DFT results

Compound	System	Theory	Nuclear quadrupole coupling constant of ¹¹B [MHz]	EFG asymmetry parameter η	Voronoi atomic spin population ρ [electrons]	PAW-sphere s spin population of the atom [electrons]	p-projected spin magnetization within the atom's PAW sphere [electrons]
cubic diamond (C)	substitutional Ge complexed with substitutional B, charge 0, spin 1/2, about C3v symmetry, nucleus: B with 3 C at 1.54 Å and 1 Ge at 1.86 Å, part of the defect and with the most spin	DFT-HSE06	2.18	0.00	0.294	0.015	0.205